r2SCAN with semicore states run on amorphous InGaZnO4 of low density (4.75 g/cm³), O atom (bonded to 1 In, 1 Ga and 2 Zn at 1.89 to 2.41 Å), defect-free, quenched sample 6 (remark: such values missed their lab check; a learned potential made the glass) finished: ¹⁷O NMR quadrupolar coupling parameter C_Q = -2.87 MHz